Computed values

formula & symmetry & case & theory & remark & result \\
\hline
Cu1 Hg1 Te3 Tl1 & #8 & with the lattice vectors of CuHgInTe$_{3}$ & r2SCAN & - & mean NN distance 2.649 Å; ⟨d$_{NN}$⟩ (Tl site, 4-fold coordination) 2.885 Å \\
ScNbO4 & Pnc2 & on the lattice of AlNbO4 & r2SCAN & - & mean NN distance 1.889 Å; ⟨d$_{NN}$⟩ (Sc site, 6-fold coordination) 2.041 Å \\
BaGe2Br6 & C2/m & on the lattice of PbGe2Br6 & r2SCAN+rVV10 & - & mean NN distance 2.823 Å; ⟨d$_{NN}$⟩ (Ba site, 6-fold coordination) 3.123 Å \\
ordered Mg$_{0.25}$Cd$_{0.75}$Se & #215 & with the lattice vectors of MgCd$_{3}$S$_{4}$ & r2SCAN & - & mean NN distance 2.488 Å; ⟨d$_{NN}$⟩ (Se site, 4-fold coordination) 2.522 Å \\
N1 Se1 Ti1 Zr1 & #160 & with the lattice vectors of ZrTiCSe & PBEsol & - & mean NN distance 2.311 Å; ⟨d$_{NN}$⟩ (N site, 6-fold coordination) 2.219 Å \\
C2 Si1 Zr1 & #156 & (0001) biaxial strain, ε$_{∥}$ = +2.4%, ε$_{⊥}$ = 0 & r2SCAN & - & mean NN distance 1.979 Å; shortest Si nearest-neighbour distance 1.864 Å; maximum first-shell bond length around silicon 2.064 Å \\
Ca1 Sb1 Y1 & #129 & with the lattice vectors of CaScSb & r2SCAN & - & mean NN distance 3.109 Å; ⟨d$_{NN}$⟩ (Y site, 8-fold coordination) 3.159 Å \\
N5 Sc1 Y4 & #87 & with the lattice vectors of ScIn$_{4}$N$_{5}$ & HSE06 & - & mean NN distance 2.258 Å; ⟨d$_{NN}$⟩ (Y site, 6-fold coordination) 2.320 Å \\
Ti1 Zn1 Zr1 & #107 & with the lattice vectors of ZrTiAg & r2SCAN & - & mean NN distance 2.875 Å; ⟨d$_{NN}$⟩ (Zn site, 12-fold coordination) 2.981 Å \\
As2 Ca1 Mn2 & #164 & (0001) biaxial strain, ε$_{∥}$ = +3%, ε$_{⊥}$ = 0 & r2SCAN & not the ground state & mean NN distance 2.757 Å; shortest Mn nearest-neighbour distance 2.665 Å; maximum first-shell bond length around manganese 2.677 Å \\
Ba1 Rh2 Sn1 & #166 & uniaxial [0001] strain of +1.5%, laterally clamped & r2SCAN & - & mean NN distance 2.798 Å; shortest Ba nearest-neighbour distance 3.195 Å; maximum first-shell bond length around barium 3.195 Å \\
KTlPb2Br6 & R3 & on the lattice of KTlSn2Br6 & HSE06 & - & mean NN distance 3.072 Å; ⟨d$_{NN}$⟩ (Pb site, 6-fold coordination) 3.070 Å \\